Task: estimate the HSE06 result for Rb2KRhCl6 (space group P-3m1).
Answer: lattice constant a 7.193 angstrom, cell parameter along the c axis 7.632 angstrom, crystal density 2.552 g cm⁻³, average nearest-neighbor distance 2.620 angstrom and minimum interatomic distance 2.355 angstrom

Task: estimate the r2SCAN result for N replacing O (N(O)) (3-fold site) in Na2Te2O7 (space group Imma) (1 in every 28 substituted).
Answer: lattice constant a 7.262 angstrom, b-axis length 10.14 angstrom, cell parameter along the c axis 7.477 angstrom, average bond length at the dopant site (2 nearest neighbors) 2.006 angstrom and change in average atomic volume 0.537 %

Q: What does r2SCAN give for Pd3Au4 (space group Immm)?
A: The lattice constant a is 2.901 angstrom, the b-axis length is 3.925 angstrom and the cell parameter along the c axis is 20.11 angstrom.

Q: What does rev-vdW-DF2 give for Cr replacing Mo (Cr(Mo)) in MoWS2Te2 (space group P-6m2) (1 in every 4 substituted)?
A: The lattice constant a is 3.327 angstrom, the cell parameter along the c axis is 13.27 angstrom, the average bond length at the dopant site (6 nearest neighbors) is 2.631 angstrom and the change in average atomic volume is -0.768 %.

Task: estimate the PBEsol result for a (110)-oriented film of Zr5NO2 (with a thickness of about 10 Å, orientation given in the ordered crystal's own axes).
Answer: lattice constant a 6.102 angstrom, b-axis length 8.269 angstrom, average nearest-neighbor distance 2.159 angstrom and separation of the outermost nuclei along the surface normal 8.810 angstrom

Q: What does HSE06 give for Al replacing B (Al(B)) in K3YB2O6 (space group Pnnm) (x_Al = 25%)?
A: The lattice constant a is 6.912 angstrom, the b-axis length is 9.508 angstrom, the cell parameter along the c axis is 5.644 angstrom, the average bond length at the dopant site (3 nearest neighbors) is 1.673 angstrom and the change in average atomic volume is 4.494 %.

Task: estimate the r2SCAN result for N replacing O (N(O)) in YCu6O8 (space group Fm-3m) (1 in every 32 substituted).
Answer: lattice constant a 9.211 angstrom, average bond length at the dopant site (3 nearest neighbors) 1.872 angstrom and change in average atomic volume -0.060 %

Q: What does HSE06 give for BaAgBiTe3 (space group P2_1/m)?
A: The lattice constant a is 9.365 angstrom, the b-axis length is 4.565 angstrom, the cell parameter along the c axis is 10.05 angstrom, the crystal density is 6.657 g cm⁻³, the average nearest-neighbor distance is 3.058 angstrom and the lattice angle β of the conventional cell is 103.7 deg.

Q: What does PBEsol give for BaZnBiSb (space group I4/mmm)?
A: The lattice constant a is 4.532 angstrom, the cell parameter along the c axis is 23.24 angstrom, the crystal density is 7.423 g cm⁻³, the average nearest-neighbor distance is 3.051 angstrom and the minimum interatomic distance is 2.756 angstrom.

Task: estimate the r2SCAN result for Sc replacing Ta (Sc(Ta)) in TaW2Mo (space group P4/mmm) (1 in every 8 substituted).
Answer: lattice constant a 3.190 angstrom, cell parameter along the c axis 6.414 angstrom, average bond length at the dopant site (8 nearest neighbors) 2.822 angstrom and change in average atomic volume 0.276 %

Task: estimate the HSE06 result for Sc replacing W (Sc(W)) in scheelite-type SrWO4 (1 in every 10 substituted).
Answer: lattice constant a 5.458 angstrom, cell parameter along the c axis 11.95 angstrom, average bond length at the dopant site (4 nearest neighbors) 2.038 angstrom and change in average atomic volume 0.043 %

Q: What does r2SCAN give for Sc5Ir4Ga (space group P4/mmm)?
A: The lattice constant a is 3.232 angstrom, the cell parameter along the c axis is 16.25 angstrom, the crystal density is 10.40 g cm⁻³, the average nearest-neighbor distance is 2.785 angstrom and the minimum interatomic distance is 2.758 angstrom.